| Crystal | System | Method | Remark | Molecular adsorption energy (negative if bound) [eV] |
|---|---|---|---|---|
| amorphous Si3N4 with 4.3 NH2 and 4.3 NH per nm² | MoO2Cl2 adsorbed on a full inhibitor layer of benzoic acid (bound by PhCOOH + NH2* → C7H5O2* + NH3; 4.3 per nm²), less one molecule per cell,, 1.16 nm² cell | HSE06-D3(BJ)//r²SCAN+rVV10 | not checked against measurements; one patch of a glass that a learned potential made; the slab has a lower form | -0.76 |
| bare W(110) | Mo(C6H6)2 adsorbed on a full inhibitor layer of acetic acid (bound by AcOH → C2H3O2* + ½ H2; 7.4 per nm²), 1.48 nm² cell | rev-vdW-DF2//r²SCAN+rVV10 | not checked against measurements; a structure isn't fully relaxed | -0.36 |
| a-SiO2 (4.1 OH/nm²) | bis(cyclopentadienyl)dimethylhafnium adsorbed on a full inhibitor layer of acetic acid (bound by AcOH + OH* → C2H3O2* + H2O; 3.4 per nm²), 1.45 nm² cell | ωB97M-V//r²SCAN+rVV10 | not checked against measurements; one patch of a glass that a learned potential made; the slab has a lower form | -0.90 |
| TiN(111) with a full monolayer of O at the next-layer N lattice sites and 1/3 ML H bonded to O | bis(cyclopentadienyl)cobalt adsorbed, 0.93 nm² cell | RPBE//r²SCAN+rVV10 | not checked against measurements | 0.06 |
| bare Ru(10-10) | MoO2Cl2 adsorbed, 0.92 nm² cell | rev-vdW-DF2//r²SCAN+rVV10 | this method missed its lab check on desorption; its electronic state is in doubt; r2SCAN+rVV10's magnetism here may be an artefact | -4.43 |
| a-HfO2 (6.7 OH/nm²) | methoxo(methyl)bis(methylcyclopentadienyl)hafnium adsorbed on a full inhibitor layer of acetylacetone (enol) (bound by Hacac + OH* → C5H7O2* + H2O; 3.3 per nm²), 1.19 nm² cell | r²SCAN+rVV10 | not checked against measurements; one patch of a glass that a learned potential made | -0.74 |
| a-Al2O3 (7.2 OH/nm²) | HfI4 adsorbed, 1.11 nm² cell | HSE06-D3(BJ)//r²SCAN+rVV10 | not checked against measurements; includes a surface proton's move; one patch of a glass that a learned potential made; the slab has a lower form | -2.93 |